First-principles data

* Mg6Si2N (111) (Fm-3m, #225), film 14.6 angstroms in thickness: BEEF-vdW near-Fermi-level density of states (DOS, window half-width ≈ 0.2 eV) 0.247 states/eV per atom
* NbTi2SiC4 (P3m1, #156), N atom occupying a C lattice site (next to 3 Si and 1 Ti), 1 out of 16: HSE (remark: doubtful: it includes the strain energy of another functional's geometry) substitution energy -1.2 eV